Calculated properties

HfPd2 (I4/mmm), (110) surface, 4.8 Å film; DFT (PBE); E_surf: 1.46 J/m^2
(010)-oriented SrSiN2 surface (P21/c), 7.3 Å thick layer; DFT (PBE) (remark: doubtful: it includes the strain energy of another functional's geometry); E_surf: 1.46 J/m^2
(010)-oriented GaAlIn3N2As3 surface (Cm), 7.8 Å thick layer; PET-OMat-S+D3(BJ) (machine-learned potential); E_surf: 0.69 J/m^2
(010)-oriented In2Sb2SeTe5 surface (Cm), 8.5 Å thick layer; DFT (PBE); E_surf: 0.10 J/m^2